cubic vanadium carbide (VC) [Fm-3m], V_C–B complex, B next to 6 V; DFT-r2SCAN (remark: run without spin, though r2SCAN would give the crystal moments); QTAIM atomic charge q(B): -1.18 e; Bader atomic volume of boron: 10.3 Å3